* La<sub>2</sub>AlInO<sub>6</sub> in R-3, No. 148: LDA (remark: doubtful: the cell and its end members may not have kept one structure) formation energy referenced to the R-3c phases of LaAlO<sub>3</sub> and LaInO<sub>3</sub> 23.31 meV/atom